Computed values

## CsSbZn (P-6m2)
r2SCAN+rVV10 results
atomic volume: 35.5 Å³/atom

## KPt₂S₃ (R-3m)
HSE results
calculated smallest direct band-gap energy Eg,dir: 2.21 eV
mass density: 6.19 g cm⁻³
decomposition energy ΔEd (compound minus competing phases): -56 meV atom⁻¹
experiment: KPt2S3 (phase not stated): density = 6.44 g/cm³ (288 K)

## CsK2As (Fm-3m)
r2SCAN+rVV10 results
shear modulus μ: 10.9 GPa
Young's modulus: 27.2 GPa

## F₆InK₂Li (R3)
PBE0 results
calculated smallest direct band-gap energy Eg,dir: 8.34 eV
mass density: 3.20 g cm⁻³
decomposition energy ΔEd (compound minus competing phases): 77 meV atom⁻¹